Calculated properties

Task: estimate the DFT-PBEsol result for LuOH (R-3m).
Answer: formation enthalpy -2.29 eV per atom

Task: estimate the DFT-HSE06 result for Nb3B4 (Immm, orthorhombic).
Answer: formation enthalpy -0.91 eV per atom

Q: What does PBEsol+D3(BJ) give for Au2HgSiS2Se2 (C2) (remark: doubtful: it includes the strain energy of another functional's geometry)?
A: The formation enthalpy is -0.14 eV per atom.

Task: estimate the PET-OMAD-S (machine-learned potential) result for MgZrAuAg (F-43m, cubic).
Answer: formation enthalpy -0.41 eV per atom

Q: What does MACE-MPA-0 (machine-learned potential) give for Mg2Sc3Cu (P4/mmm, tetragonal)?
A: The formation enthalpy is -0.10 eV per atom.

Task: estimate the PBEsol+D3(BJ) result for MgCu2SnSe4 (I-4).
Answer: formation enthalpy -0.43 eV per atom

Task: estimate the optB88-vdW result for eitelite Na2MgC2O6.
Answer: formation enthalpy -2.10 eV per atom

Task: estimate the DFT-PBEsol result for TiOsIrAl (F-43m).
Answer: formation enthalpy -0.87 eV per atom

Task: estimate the optB88-vdW result for HfZr2Ir6Pt3 (C2/m, monoclinic).
Answer: formation enthalpy -0.89 eV per atom

As measured, ZnSiP2 (I-42d) has a formation enthalpy of -0.321 eV/atom.
Task: estimate the DFT-r2SCAN result for chalcopyrite ZnSiP2 (I-42d, tetragonal).
Answer: formation enthalpy -0.40 eV per atom

Q: What does vdW-DF3-opt1 give for Ga5AlN6 (C222) (remark: doubtful: it includes the strain energy of another functional's geometry)?
A: The formation enthalpy is -0.79 eV per atom.

Task: estimate the SevenNet-0 (machine-learned potential) result for SrPtGe3 (I4mm).
Answer: formation enthalpy -0.64 eV per atom